When a Ga atom (bonded to 4 O; to 6 O without the defect; 2.09 Å from the defect) at an O vacancy (charge +2; the missing O was bonded to 2 Ga and 1 Zn; nearest metals Ga at 1.8 Å, Zn at 2.0 Å, Ga at 2.1 Å, Ga at 3.3 Å and Ga at 3.7 Å) in amorphous InGaZnO4 of low density (5.53 g/cm³) is calculated with LAK on r2SCAN geometries (remark: such values missed their lab check; a learned potential made the glass), the ⁷¹Ga NMR quadrupolar coupling parameter C_Q is 19.9 MHz.